formula & symmetry & theory & result \\
\hline
Y8BiSb3Te4 & R-3m & r2SCAN+rVV10 & interband ε2 at 0.5 eV 3.0; interband ε2 at 0.75 eV 1.4; interband ε2 at 1 eV 0.77; interband ε2 at 1.25 eV 0.64; interband ε2 at 1.5 eV 2.2; interband ε2 at 2 eV 4.7 \\
Al8Zr3Y & P3m1 & r²SCAN & interband ε2 at 0.5 eV 58; interband ε2 at 0.75 eV 44; interband ε2 at 1 eV 41; interband ε2 at 1.25 eV 38; interband ε2 at 1.5 eV 29; interband ε2 at 2 eV 26 \\
Ga2Cu3Sr & Cmcm & r²SCAN & interband ε2 at 3 eV 11; interband ε2 at 5 eV 5.3 \\
Ca2AuZn & Amm2 & r²SCAN & interband ε2 at 3 eV 4.8; interband ε2 at 5 eV 3.9 \\
Ga2ZnSc & Cmcm & r²SCAN & interband ε2 at 0.5 eV 37; interband ε2 at 0.75 eV 38; interband ε2 at 1 eV 39; interband ε2 at 1.25 eV 27; interband ε2 at 1.5 eV 26; interband ε2 at 2 eV 24 \\
CdHg2Cs3Br9 & P-3m1 & r2SCAN+rVV10 & interband ε2 at 3 eV 1.6; interband ε2 at 5 eV 2.6 \\
Ir8MgY3 & R3m & r²SCAN & interband ε2 at 3 eV 13; interband ε2 at 5 eV 7.1 \\
Ir3Ta2Mg2 & R-3m & r²SCAN & interband ε2 at 3 eV 15; interband ε2 at 5 eV 11 \\